First-principles data

LaFeAl2O6 [R3], F substituting for O (site 1 of 2), 16.7% F by DSH (remark: not the ground state; doubtful) → calculated maximum gap around the Fermi energy 4.795 eV
MgLa2Ni4Sb3 [P-4m2, tetragonal], neutral La vacancy, calculated in a cell of 30 atoms by HISS → electronic density of states near the Fermi level (within about 0.4 eV) 0.357 states/eV per atom
In3Au2SbP4 [Cm, monoclinic] by PBEsol → calculated band gap 0.00 eV
CsCo2S2(100) surface [I4/mmm, tetragonal], 7.4 Å thick layer by LDA → electron work function 3.53 eV
Ba2CaS3(100) surface [Immm, orthorhombic], 8.6 Å thick layer by HLE17 → calculated minimum direct band gap 3.035 eV
Co5Ga4Ge [P4/mmm] by r2SCAN (remark: doubtful) → formation energy -0.14 eV per atom
PdTeI2, substitutional S impurity at the I site (2-fold site) in a sheet, S doping level: 25% by r2SCAN → calculated maximum gap around the Fermi energy 0.554 eV, calculated energy of the lowest unoccupied state relative to the highest occupied state 0.000 eV
Sr2MgZn(110) surface [P4/mmm, tetragonal], 13.7 Å thick layer by rMS-RPBEl (remark: doubtful: it includes the strain energy of another functional's geometry) → surface formation energy 0.47 J/m2
MnSe [I-4m2], Fe substituting for Mn, 1 in 16 by HSE06 → calculated energy of the lowest unoccupied state relative to the highest occupied state 3.160 eV, net spin magnetisation per cell 1 Bohr magnetons, maximum site-projected spin moment 4.492 Bohr magnetons
In3Al2PSb4 [Cm, monoclinic], substitutional Ga impurity at the In site (site 2 of 3), substitution level 1/9 by MS0 → calculated maximum gap around the Fermi energy 0.561 eV, calculated energy of the lowest unoccupied state relative to the highest occupied state 0.561 eV
Li2MgSi [F-43m], Na substituting for Li (next to 4 Li and 4 Si), 1 in 32 by HSE06 → calculated maximum gap around the Fermi energy 0.443 eV, calculated energy of the lowest unoccupied state relative to the highest occupied state 0.443 eV
In5Al3P3As5 [Pm, monoclinic], neutral As vacancy (site 4 of 5), 32-atom supercell, elemental reference states by r2SCAN+D3(BJ)-ATM (remark: doubtful: it includes the strain energy of another functional's geometry) → formation energy 3.89 eV
Ti2NbPd8 [C2/m], (001) surface, 18.0 Å film by PBEsol → surface formation energy 2.04 J/m2
ZrNb3CN3 [P3m1], (11-20) surface, 4.6 Å film by HSE06 (remark: doubtful: it includes the strain energy of another functional's geometry) → surface formation energy 2.78 J/m2
MnAl [I41/amd], (101) surface, 6.6 Å film by AM05 (remark: doubtful: it includes the strain energy of another functional's geometry) → surface formation energy 2.68 J/m2
Ge3Sb2SeTe5 [Cm], neutral Ge-on-Te antisite (site 1 of 5), 33-atom cell by r2SCAN+SOC → electronic density of states near the Fermi level (within about 0.4 eV) 0.317 states/eV per atom